Calculated properties

Pd9Bi2Sb [P4/mmm]
functional: r2SCAN
interband ε2 (3 eV): 11
interband ε2 (5 eV): 7.3

Ta2NbBe9 [R-3m]
functional: r2SCAN
interband ε2 (0.5 eV): 50
interband ε2 (0.75 eV): 56
interband ε2 (1 eV): 36
interband ε2 (1.25 eV): 29
interband ε2 (1.5 eV): 28
interband ε2 (2 eV): 19

La2Ni4Ga5 [Fmmm]
functional: r2SCAN
interband ε2 (3 eV): 13
interband ε2 (5 eV): 9.2

YAlGe [P-6m2]
functional: r2SCAN
interband ε2 (0.5 eV): 48
interband ε2 (0.75 eV): 57
interband ε2 (1 eV): 40
interband ε2 (1.25 eV): 31
interband ε2 (1.5 eV): 28
interband ε2 (2 eV): 30

ordered Ba0.5Ca0.5AgAu [P-3m1]
functional: r2SCAN
interband ε2 (0.5 eV): 49
interband ε2 (0.75 eV): 31
interband ε2 (1 eV): 15
interband ε2 (1.25 eV): 13
interband ε2 (1.5 eV): 20
interband ε2 (2 eV): 14

Sc6SnP2S3 [C2/m]
functional: r2SCAN
interband ε2 (3 eV): 8.0
interband ε2 (5 eV): 7.3

Sc2TaPt9 [P4/mmm]
functional: r2SCAN
interband ε2 (0.5 eV): 19
interband ε2 (0.75 eV): 20
interband ε2 (1 eV): 21
interband ε2 (1.25 eV): 28
interband ε2 (1.5 eV): 27
interband ε2 (2 eV): 30

Pt15Zn4Sb [P4/mmm]
functional: r2SCAN
interband ε2 (3 eV): 17
interband ε2 (5 eV): 6.2

Fe7Co [Pmmm]
functional: r2SCAN
interband ε2 (3 eV): 16
interband ε2 (5 eV): 5.8

Mg6RhAg [I4/mmm]
functional: r2SCAN
interband ε2 (0.5 eV): 62
interband ε2 (0.75 eV): 55
interband ε2 (1 eV): 38
interband ε2 (1.25 eV): 22
interband ε2 (1.5 eV): 22
interband ε2 (2 eV): 18

CeFe2P2 [I4/mmm]
functional: r2SCAN
interband ε2 (3 eV): 9.7
interband ε2 (5 eV): 11

Ca2TiRh5B2 [P4/mbm]
functional: r2SCAN
interband ε2 (0.5 eV): 78
interband ε2 (0.75 eV): 36
interband ε2 (1 eV): 29
interband ε2 (1.25 eV): 21
interband ε2 (1.5 eV): 17
interband ε2 (2 eV): 17

La2PdAl10 [I4/mmm]
functional: r2SCAN
interband ε2 (0.5 eV): 61
interband ε2 (0.75 eV): 49
interband ε2 (1 eV): 39
interband ε2 (1.25 eV): 33
interband ε2 (1.5 eV): 35
interband ε2 (2 eV): 28

K2Ag2TeSe4 [C2/m]
functional: r²SCAN+rVV10
interband ε2 (3 eV): 9.9
interband ε2 (5 eV): 6.3

Y8AsTe4Se3 [R-3m]
functional: r²SCAN+rVV10
interband ε2 (0.5 eV): 78
interband ε2 (0.75 eV): 22
interband ε2 (1 eV): 8.0
interband ε2 (1.25 eV): 9.5
interband ε2 (1.5 eV): 18
interband ε2 (2 eV): 6.0

Pt3CuB [C2/m]
functional: r2SCAN
interband ε2 (0.5 eV): 79
interband ε2 (0.75 eV): 57
interband ε2 (1 eV): 36
interband ε2 (1.25 eV): 29
interband ε2 (1.5 eV): 26
interband ε2 (2 eV): 16

FeRuSi2 [P4/mmm]
functional: r2SCAN
interband ε2 (3 eV): 15
interband ε2 (5 eV): 7.4

LaInSnBi [Pmmm]
functional: r²SCAN+rVV10
interband ε2 (0.5 eV): 82
interband ε2 (0.75 eV): 68
interband ε2 (1 eV): 46
interband ε2 (1.25 eV): 33
interband ε2 (1.5 eV): 21
interband ε2 (2 eV): 17

Ti2P [Pnma]
functional: r2SCAN
interband ε2 (3 eV): 15
interband ε2 (5 eV): 9.4

MoFeCo6 [P4/mmm]
functional: r2SCAN
interband ε2 (0.5 eV): 61
interband ε2 (0.75 eV): 59
interband ε2 (1 eV): 55
interband ε2 (1.25 eV): 63
interband ε2 (1.5 eV): 58
interband ε2 (2 eV): 39

Ti4C2BiSb [P-6m2]
functional: r2SCAN
interband ε2 (3 eV): 13
interband ε2 (5 eV): 14

Hg2(HF2)F4 [C2/m]
functional: r2SCAN
interband ε2 (0.5 eV): 0.00
interband ε2 (0.75 eV): 0.01
interband ε2 (1 eV): 0.83
interband ε2 (1.25 eV): 1.2
interband ε2 (1.5 eV): 0.66
interband ε2 (2 eV): 0.28

W7Mo5 [C2/m]
functional: r2SCAN
interband ε2 (3 eV): 25
interband ε2 (5 eV): 25

ScWRh6 [P4/mmm]
functional: r2SCAN
interband ε2 (3 eV): 29
interband ε2 (5 eV): 8.8

Cu6GaSi [Pmm2]
functional: r2SCAN
interband ε2 (0.5 eV): 112
interband ε2 (0.75 eV): 41
interband ε2 (1 eV): 19
interband ε2 (1.25 eV): 9.9
interband ε2 (1.5 eV): 6.1
interband ε2 (2 eV): 4.6

SrCaPt2Ga2 [P-3m1]
functional: r2SCAN
interband ε2 (0.5 eV): 49
interband ε2 (0.75 eV): 23
interband ε2 (1 eV): 12
interband ε2 (1.25 eV): 7.3
interband ε2 (1.5 eV): 13
interband ε2 (2 eV): 12

Mg5Pd2Zn5 [Immm]
functional: r2SCAN
interband ε2 (0.5 eV): 117
interband ε2 (0.75 eV): 60
interband ε2 (1 eV): 33
interband ε2 (1.25 eV): 25
interband ε2 (1.5 eV): 23
interband ε2 (2 eV): 19

CoPaON [P4/mmm]
functional: r2SCAN
interband ε2 (0.5 eV): 3.7
interband ε2 (0.75 eV): 4.7
interband ε2 (1 eV): 4.5
interband ε2 (1.25 eV): 4.0
interband ε2 (1.5 eV): 4.0
interband ε2 (2 eV): 6.0

ScTi2ZnC [P4/mmm]
functional: r2SCAN
interband ε2 (3 eV): 12
interband ε2 (5 eV): 9.6

Dy2MgSi2 [P4/mbm]
functional: r2SCAN
interband ε2 (0.5 eV): 20
interband ε2 (0.75 eV): 20
interband ε2 (1 eV): 16
interband ε2 (1.25 eV): 15
interband ε2 (1.5 eV): 16
interband ε2 (2 eV): 17

MgScNb2N4 [P2/m]
functional: r2SCAN
interband ε2 (3 eV): 8.5
interband ε2 (5 eV): 4.1

Nb6Al7 [R-3m]
functional: r2SCAN
interband ε2 (3 eV): 18
interband ε2 (5 eV): 11